At the r2SCAN+rVV10 level, AlTiS3 (R32) (no spin) shows a formation energy from the elements of -1.35 eV atom⁻¹.
At the r2SCAN+U level, MgScGaO4 (Imma) shows a total magnetic moment per atom of 0.00 Bohr magnetons per atom.
According to r2SCAN+rVV10, RuSiO6 (P-1) (remark: the magnetic order is undecided) has a largest atom-resolved magnetic moment of 1.01 Bohr magnetons, a saturation magnetization of 0.20 T and a min(E_non-FM) − EFM of 0.0 meV per magnetic atom.
At the r2SCAN level, Ru4AlSi3 (I4/mmm) shows a total magnetic moment per atom of 0.00 Bohr magnetons per atom.